Calculated properties

formula & space group & method & energy of mixing ΔE_mix (reference states: ZrMnZn4 and ZrMnCu4, both in space group F-43m) [meV per atom] & Voigt–Reuss–Hill shear modulus [GPa] & aggregate Young's modulus Y (VRH) [GPa] & frequency of the highest optical mode at Γ in the computed cell [1/cm] & ν_H & longitudinal acoustic velocity (polycrystalline average) [km/s] \\
\hline
Zr-Mn-Zn-Cu compound ZrMnZn3Cu & R3m & PBEsol & -26.35 & 69.18 & 176.3 & 337.2 & 0.274 & 5.282 \\